{"formula": "N replacing O in the TiN(001) / a-HfO₂ / TiN(001) stack with 5.2 O atoms per nm² in excess", "case": "2.1 Å from the electrode's outer plane at interface 1, at a site bonded to 1 Hf + 1 Ti, 8.6×10¹³ per cm²", "xc": "LAK", "remark": "one site in one model", "ΔN_Bader of the electrode due to the defect (positive for electrons gained)": -0.11, "charge state of the N atom by Bader charge partitioning [e]": -1.45}